Simulation summary

r2SCAN meta-GGA run on PbYCuSe2S (space group Cmcm) (remark: without LO-TO splitting) finished: highest optical phonon frequency at Γ = 287 cm⁻¹
at 0 K, r²SCAN+rVV10 run on CaAgCl3 (space group R3c) finished: maximum clamped Pockels coefficient r^S = 2.87 pm/V, maximum n³r (clamped) = 16.1 pm/V, best-direction ratio of clamped n³r to the dielectric constant along the field = 1.94 pm/V
r²SCAN+rVV10 run on K2SnO2 (space group P212121) finished: calculated EP at the smallest direct gap = 1.64 eV
HSE06 hybrid DFT run on BiOF (space group P213) finished: calculated smallest direct gap = 4.42 eV; vs experimental value: BiOF (matlockite (PbFCl) type, P4/nmm): band gap 3.6 eV
r²SCAN, for the best-conducting or the mean polarisation run on Th3Ru2Al4 (space group P-6) finished: lowest plasmon energy (best-conducting or mean polarization) = 14.61 eV
PBE0 run on Ra2SrCl6 (space group P-62m) finished: Eg (PBE0) = 6.42 eV
r²SCAN+U run on SrNiF6 (space group R-3), temperature: 300 finished: four-phonon contribution to the total scattering rate of heat-carrying phonons at 300 K (BTE, r2SCAN) = 23 %, Λ50 at 300 K (phonon BTE, r2SCAN) = 6.3 nm
r²SCAN+rVV10 run on Li2PtN2 (space group P-3m1) finished: density ρ = 8.69 g/cc, energy above the convex hull of competing phases = 283 meV per atom, cohesion energy = 3.95 eV/atom
r2SCAN meta-GGA run on CaNiBN (space group P4/nmm) finished: mean atomic volume = 11.7 A^3/atom
r²SCAN+rVV10 run on Ca2H3 (space group P-3m1) finished: magnetic moment per atom = 0.10 μB per atom
r2SCAN meta-GGA run on Ba2La2MgW2O12 (space group R-3) finished: calculated bandgap = 3.83 eV
HSE06 hybrid DFT run on SrCaCu4O4 (space group I-4m2) finished: calculated bandgap = 2.86 eV
r2SCAN meta-GGA run on ZrSiO4 (space group I41/amd), element: Si, hole: whole finished: first peak position above the first inflection point = 3.50 eV
HSE06 hybrid DFT run on Tl2SrI4 (space group I4/mmm) finished: calculated smallest direct gap = 3.32 eV
r²SCAN+rVV10 run on Cs3Be2I7 (space group P63) finished: magnetic moment per atom = 0.00 μB per atom
r2SCAN meta-GGA run on Nd2Os3B5 (space group C2) finished: heat of formation = -0.31 eV/atom